compound, case, theory, remark, singlet-to-triplet excitation energy [eV]
a free-standing (011) film of 8 cation layers cut from non-polar orthorhombic (Pbcn) Hf0.5Zr0.5O2, "indexed on a 4.9 × 5.7 × 5.2 Å cell, Hf and Zr in alternate planes, with 2 H2O taken up on each face per 38 Å² cell", r²SCAN+rVV10, not checked against measurements; only metastable; rough, 5.3
"unsupported w-GaN(0001) film (P6_3mc, 6 cation layers)", "2×2 cell, 1 N³⁻ added on the positive face and 1 N³⁻ removed from the negative face per 35 Å² cell", r²SCAN+rVV10, "not checked against measurements; unsure, as the film's gap is nearly or fully closed in r2SCAN+rVV10; rough", 0.8
a free-standing (101) film of 6 cation layers cut from rutile (P42/mnm) GeO2, "2×1 cell, with 1 × (O replaced by 2 F) on each face per 46 Å² cell", r²SCAN+rVV10, not checked against measurements; rough, 3.9